Measurements on unstrained Ti (α hcp, P63/mmc) find a resistivity of 42 μΩ cm. GGA-PBEsol gives omega-Ti ([11-20], [0001] shear strain component = +1.5%) an electrical resistivity at 300 K of 51.5 micro-ohm cm.
LDA gives TiSiC<sub>2</sub> in P-4m2, No. 115 ((110) biaxial strain, ε = -2%) a strain energy E<sub>s</sub> of 7.076 meV/atom and an average in-plane stress (σ<sub>xx</sub> + σ<sub>yy</sub>)/2 (tensile > 0) of -5.025 GPa.